First-principles data

Q: What does r²SCAN give for diffusion of interstitial Cr in Ta in #229?
A: The chromium Bader net charge in the minimum-energy state is -0.71 e, the local magnetic moment on Cr in the most stable configuration is 0 μ_B, the ground-state relaxation volume is 18.0 Å³ and the d_min(Cr-Ta) in the lowest-energy configuration is 2.22 Å.

Task: estimate the rev-vdW-DF2 result for SiHI2 on the Si-terminated (111) surface of NiSi2 precovered with 6.1 I/nm² (supercell area of 1.15 nm²).
Answer: adsorbate net charge from Bader charge analysis -0.04 e, adsorption-induced work function change -0.15 eV and upper end of the adsorbate's harmonic vibrational spectrum 2195 cm⁻¹

Q: What does r2SCAN+rVV10//rev-vdW-DF2 give for the splitting of surface-bound SiHCl3 into adsorbed SiHCl2 and one chlorine adatom on the silicon-terminated (112) face of tetragonal MoSi2 precovered with 19.4 molybdenum atoms per square nanometer (supercell area of 1.24 nm²) (remark: not checked against measurements; an adsorbed state may be short-lived; it may split as it lands; the surface itself rearranges; the layer rearranges into a lower form than its reference; a pose with a barely broken bond is lower)?
A: The reaction energy for separately adsorbed reactants and products is -3.68 eV.

Task: estimate the harmonic transition-state theory on RPBE//rev-vdW-DF2 result for Mo(NH2)I4_ads → MoI4_ads + NH2_ads on Mo2N(001) (β phase, Mo/N surface termination) (remark: close to its periodic image, so may depend on the cell's size; only an estimate, as no saddle converged; a reactant or product has no intact minimum; further bonds break past the saddle).
Answer: 200 °C forward rate constant, log10(k/s⁻¹) 5.5, 300 °C forward rate constant, log10(k/s⁻¹) 6.9 and 400 °C forward rate constant, log10(k/s⁻¹) 7.9